{"formula": "AlNbTe4", "sg": "P2/m, #10", "case": "atomically thin sheet, 1 ML", "xc": "LDA", "remark": "doubtful", "near-Fermi-level density of states (DOS, window half-width ≈ 0.2 eV) [states/eV per atom]": 0.370}